compound	space group	case	theory	remark	ΔE$_{sub}$ [eV]
GaTi$_6$Zn	Pm$\bar{3}$	germanium substitutional on gallium, 1 in 4	hybrid DFT (HSE06)	-	-0.47
L21 AlCo$_2$Fe	-	germanium substitutional on aluminum, 1 in 8	DFT (PBEsol)	-	0.42
O$_8$Sr$_2$Zr$_3$	C2/m	hafnium substitutional on zirconium (site 2 of 2), 1 in 6	MACE-MPA-0 (machine-learned potential)	-	-0.70
Cu2ZnGeTe4	I-42m	Pt substituting for Ge, 1 in 4	r²SCAN+rVV10	doubtful	0.56
Ir$_2$U	Fd$\bar{3}$m	zirconium substitutional on uranium, 1 in 8	DFT (PBEsol)	-	-0.54
Sc3InN4	Cmmm	Ti substituting for Sc (site 3 of 3), 1 in 12	hybrid DFT (HSE06)	doubtful: it includes the strain energy of another functional's geometry	1.25
Rb5Hg19	I4/m	Al substituting for Hg (4-fold site), 1 in 19	PET-OMAD-S (machine-learned potential)	-	0.66
MnFe	P-6m2	Mo substituting for Fe, 1 in 18	DFT (PBEsol)	-	0.91
BPt$_2$	P6$_3$/mmc	ruthenium substitutional on platinum, 1 in 16	SOGGA11	-	0.18
wurtzite zinc oxide	P6$_3$mc	selenium substitutional on zinc, 1 in 18	PET-OMat-S (machine-learned potential)	-	4.31
CsCuK$_4$O$_2$Se	P4/mmm	arsenic substitutional on oxygen, 1 in 8	DFT (LDA)	doubtful: it includes the strain energy of another functional's geometry	4.58
AsIn$_2$La$_5$	I4/mcm	antimony substitutional on arsenic, 1 in 4	optPBE-vdW	doubtful: it includes the strain energy of another functional's geometry	0.01
uranium trialuminide	Pm$\bar{3}$m	silicon substitutional on aluminum, 1 in 24	DFT (PBEsol)	not the ground state	-0.52
Ba$_4$O$_{10}$Ru$_3$	Cmce	bismuth substitutional on ruthenium (site 1 of 2), 1 in 6	DFT (PBEsol)	doubtful	1.68
rock-salt ZrC	Fm-3m	Li substituting for Zr, 1 in 16	hybrid DFT (HSE06)	doubtful: it includes the strain energy of another functional's geometry	6.97
K2AuSb	Cmcm	Mg substituting for Au, 1 in 8	DFT (r2SCAN)	doubtful	0.80
CuMgZr$_4$	P4/mmm	aluminum substitutional on magnesium, 1 in 4	r²SCAN+SOC	-	-0.66
AlCr$_8$HfTa$_2$	P3m1	niobium substitutional on tantalum (next to 12 Cr, 3 Hf and 1 Ta), 1 in 6	PET-OMat-S (machine-learned potential)	-	0.21
antifluorite magnesium germanide	Fm$\bar{3}$m	antimony substitutional on magnesium, 1 in 32	hybrid DFT (HSE06)	doubtful: it includes the strain energy of another functional's geometry	2.35
Co$_2$FeNRh	P2/m	carbon substitutional on nitrogen, 1 in 6	DFT (PBEsol)	-	0.96
cadmium metastannate	Pnma	thallium substitutional on cadmium, 1 in 8	DFT (r2SCAN)	-	2.05
C$_2$Ge$_3$Si$_3$Sn$_2$	C2	antimony substitutional on tin, 1 in 6	BLYP	doubtful: it includes the strain energy of another functional's geometry	0.61
Ti$_5$V$_7$	P$\bar{3}$m1	tantalum substitutional on titanium (next to 6 V), 1 in 15	PET-OMat-S (machine-learned potential)	-	-0.20
sodium permanganate	P2$_1$/c	rhenium substitutional on manganese, 1 in 4	DFT (r2SCAN)	-	-2.88
PdRuSi$_2$Y	I$\bar{4}$m2	zinc substitutional on silicon, 1 in 10	hybrid DFT (HSE06)	-	1.41
Ni	Fm-3m	Re substituting for Ni, 1 in 27	optB88-vdW	doubtful: it includes the strain energy of another functional's geometry	0.09
CoSiTi	P31m	tungsten substitutional on silicon (next to 6 Co and 3 Ti), 1 in 9	hybrid DFT (HSE06)	doubtful: it includes the strain energy of another functional's geometry	3.73
CsO$_3$RbSn$_2$	R$\bar{3}$m	nitrogen substitutional on oxygen, 1 in 12	r²SCAN+D3(BJ)	doubtful: it includes the strain energy of another functional's geometry	4.66
Ga$_2$Ir$_3$Zn	P4/mmm	magnesium substitutional on zinc, 1 in 4	DFT (r2SCAN)	-	-0.56
TiTaC	R3m	Zr substituting for Ta (site 1 of 2), 1 in 8	DFT (r2SCAN)	-	-0.04
AlO$_6$Sc$_2$Y	R3	tin substitutional on aluminum, 1 in 4	DFT (LDA)	doubtful: it includes the strain energy of another functional's geometry	5.35
TaWSSe3	P-3m1	P substituting for Se (site 2 of 3), 1 in 18	PET-OMAD-S (machine-learned potential)	doubtful: it includes the strain energy of another functional's geometry	1.33